DFT results

formula	symmetry	system	method	remark	result	experiment
Ir2CoNiAl4	P4mm	-	r2SCAN meta-GGA	-	mass per unit volume 10.07 g/cm³; average nearest-neighbor distance 2.517 angstrom; lattice parameter a 2.937 angstrom; c-axis length 11.65 angstrom; mean bond length between the Ir site and its 14 nearest neighbours 2.741 angstrom	-
PbSnO3	C2/m	-	r2SCAN+rVV10	-	mass per unit volume 8.167 g/cm³; average nearest-neighbor distance 2.097 angstrom; lattice parameter a 14.23 angstrom; unit-cell parameter b 3.249 angstrom; c-axis length 7.557 angstrom; conventional-cell β 119.5 degrees	PbSnO3 (phase not stated): density 8.1 g/cm³
Li2HgGeTe2S2	C2	-	DFT (PBEsol)	-	mass per unit volume 4.946 g/cm³; average nearest-neighbor distance 2.433 angstrom; lattice parameter a 8.510 angstrom; unit-cell parameter b 11.24 angstrom; c-axis length 5.878 angstrom; conventional-cell β 133.6 degrees	-
ordered NbS0.5Se0.5Te	P3m1	-	r2SCAN+rVV10	-	mass per unit volume 6.380 g/cm³; average nearest-neighbor distance 2.663 angstrom; lattice parameter a 3.524 angstrom; c-axis length 13.36 angstrom; mean bond length between the Nb site and its 6 nearest neighbours 2.675 angstrom	-
In4CuO7	C2/m	-	r2SCAN meta-GGA	-	mass per unit volume 6.460 g/cm³; average nearest-neighbor distance 2.023 angstrom; lattice parameter a 11.71 angstrom; unit-cell parameter b 3.686 angstrom; c-axis length 9.278 angstrom; conventional-cell β 125.5 degrees	-
TaRh	Pmma	-	r2SCAN meta-GGA	-	mass per unit volume 15.08 g/cm³; average nearest-neighbor distance 2.746 angstrom; lattice parameter a 13.70 angstrom; unit-cell parameter b 2.848 angstrom; c-axis length 4.807 angstrom; mean bond length between the Rh site and its 12 nearest neighbours 2.807 angstrom	-
SrNi2O3	Cmmm	-	r2SCAN meta-GGA	-	mass per unit volume 5.463 g/cm³; average nearest-neighbor distance 1.981 angstrom; lattice parameter a 3.739 angstrom; unit-cell parameter b 11.46 angstrom; c-axis length 3.590 angstrom; mean bond length between the Ni site and its 4 nearest neighbours 1.868 angstrom	-
Y2Nb3FeGe4	C222	-	r2SCAN meta-GGA	-	mass per unit volume 7.004 g/cm³; average nearest-neighbor distance 2.665 angstrom; lattice parameter a 5.688 angstrom; unit-cell parameter b 11.77 angstrom; c-axis length 5.685 angstrom; mean bond length between the Fe site and its 8 nearest neighbours 2.713 angstrom	-
Sb3Te2S2	C2/m	-	DFT (PBEsol)	-	mass per unit volume 5.814 g/cm³; average nearest-neighbor distance 2.758 angstrom; lattice parameter a 15.45 angstrom; conventional-cell β 99.87 degrees; first-shell ⟨d⟩ at the Sb site 2.724 angstrom	-
B4N2PAs	Cm	-	r2SCAN meta-GGA	-	mass per unit volume 3.968 g/cm³; average nearest-neighbor distance 1.710 angstrom; lattice parameter a 11.11 angstrom; unit-cell parameter b 2.946 angstrom; c-axis length 5.100 angstrom; conventional-cell β 117.3 degrees	-
SrMg2InGe	I4mm	-	r2SCAN meta-GGA	-	mass per unit volume 4.221 g/cm³; average nearest-neighbor distance 2.910 angstrom; lattice parameter a 4.588 angstrom; c-axis length 36.30 angstrom; mean bond length between the In site and its 5 nearest neighbours 2.890 angstrom	-
ordered YSc0.5Ga0.5N2	Pmmm	-	HSE06 hybrid DFT	-	mass per unit volume 5.700 g/cm³; average nearest-neighbor distance 2.322 angstrom	-
ordered Hf0.5Zr0.5Ni2	F-43m	-	r2SCAN meta-GGA	-	mass per unit volume 10.25 g/cm³; average nearest-neighbor distance 2.573 angstrom; lattice parameter a 6.890 angstrom; mean bond length between the Ni site and its 6 nearest neighbours 2.436 angstrom	-
ordered Mg0.8Zn0.2Te	R3m	-	DFT (PBEsol)	-	mass per unit volume 4.121 g/cm³; average nearest-neighbor distance 2.738 angstrom; lattice parameter a 4.492 angstrom; c-axis length 55.39 angstrom; mean bond length between the Te site and its 4 nearest neighbours 2.758 angstrom	-
Ru3IrGa4	R-3m	-	r2SCAN meta-GGA	-	mass per unit volume 11.84 g/cm³; average nearest-neighbor distance 2.589 angstrom; lattice parameter a 4.249 angstrom; c-axis length 20.84 angstrom; mean bond length between the Ir site and its 14 nearest neighbours 2.777 angstrom	-
ordered Cr2In0.5Ga0.5	P4/nmm	-	r2SCAN meta-GGA	doubtful: the cells may be in different spin or electronic states, so their differences needn't come from the stated change	mass per unit volume 7.687 g/cm³; average nearest-neighbor distance 2.558 angstrom; lattice parameter a 3.074 angstrom; c-axis length 17.95 angstrom; mean bond length between the In site and its 14 nearest neighbours 2.917 angstrom	-
Pr5P4S	Immm	-	DFT (PBEsol)	-	mass per unit volume 6.065 g/cm³; average nearest-neighbor distance 2.856 angstrom; lattice parameter a 4.059 angstrom; unit-cell parameter b 5.734 angstrom; c-axis length 20.24 angstrom; mean bond length between the Pr site and its 6 nearest neighbours 2.867 angstrom	-
NbRu4Al3	Cmmm	-	r2SCAN meta-GGA	-	mass per unit volume 8.627 g/cm³; average nearest-neighbor distance 2.614 angstrom	-
K2TaCl6	Fm-3m	(110) plane strained biaxially by -0.5%	r2SCAN meta-GGA	-	mass per unit volume 3.281 g/cm³; average nearest-neighbor distance 2.639 angstrom; shortest K nearest-neighbour distance 3.473 angstrom; longest K–neighbour distance in the first coordination sphere 3.502 angstrom; strain along the (110) plane normal 0.353 %	unstrained K2TaCl6 (phase not stated): density 3.017 g/cm³
Lu4PdPtAl2	Pmm2	-	r2SCAN meta-GGA	-	mass per unit volume 10.03 g/cm³; average nearest-neighbor distance 2.824 angstrom; lattice parameter a 3.710 angstrom; unit-cell parameter b 4.368 angstrom; c-axis length 10.79 angstrom; mean bond length between the Lu site and its 7 nearest neighbours 2.994 angstrom	-
Sr2LuInTe4	Cmmm	P2/m atomic arrangement with 62% mixed pairs	r2SCAN meta-GGA	-	mass per unit volume 5.663 g/cm³; average nearest-neighbor distance 3.196 angstrom	-
MnTaMoIr	P-43m	-	DFT (PBEsol)	-	mass per unit volume 14.72 g/cm³; average nearest-neighbor distance 2.626 angstrom; lattice parameter a 6.184 angstrom	-
cubic Nb3Sn	-	(001) plane strained biaxially by +1%	r2SCAN meta-GGA	-	mass per unit volume 8.791 g/cm³; average nearest-neighbor distance 2.694 angstrom; shortest Nb nearest-neighbour distance 2.601 angstrom; longest Nb–neighbour distance in the first coordination sphere 3.283 angstrom; strain along the (001) plane normal -1.276 %	unstrained Nb3Sn (Cr3Si type, Pm-3n): density 8.92 g/cm³ (from X-ray cell, X-ray density)
ordered Zn0.2Mg0.8Se0.4Te0.6	C2/m	-	r2SCAN meta-GGA	-	mass per unit volume 4.843 g/cm³; average nearest-neighbor distance 2.668 angstrom; lattice parameter a 13.64 angstrom; unit-cell parameter b 4.109 angstrom; c-axis length 10.04 angstrom; conventional-cell β 121.0 degrees	-